DFT results

Crystal & Space group & System & Theory & Remark & ΔE‡_diss from H₂S(g) (r²SCAN) [eV] \\
\hline
Ca5Pd2Sb & I4/mcm & (001) surface & r2SCAN & on the Sb side of (001), with the saddle 0.54 eV below the gas & 0.00 \\
PuPd8 & I4/mmm & (301) surface & r2SCAN & on (301), with the saddle 0.70 eV below the gas & 0.00 \\
La2Pd4GaGe3 & P4mm & (001) surface & the study of a molecule's splitting in DFT (r2SCAN, on a path from the gas that only a learned potential relaxed) & on the La side of (001) & 0.00 \\
Pd₄Au₃Zn(114) slab & I4/mmm & - & r2SCAN & on (114) & 0.00 \\